Computed values

(010) Rb2PdO2 surface (Immm), 9.2 Å slab by DFT-HSE06 -> calculated electronic band gap 1.31 eV
PtAgF4 (Fmmm), Cd substitutional on Ag (CdAg), 1 out of 4 by DFT-HSE06 (remark: doubtful: it relaxed to a cell whose proportions differ from the given one's by over 8%) -> electronic density of states near the Fermi level (within about 0.4 eV) 0.229 states/eV per atom
(100) Nb6VPd surface (I4/mmm), 4.6 Å slab by DFT-PBEsol -> γ_surf 2.32 J/m^2
Sc2PTe2 (R-3m) by r2SCAN+D3(BJ) -> electronic density of states near the Fermi level (within about 0.2 eV) 0.457 states/eV per atom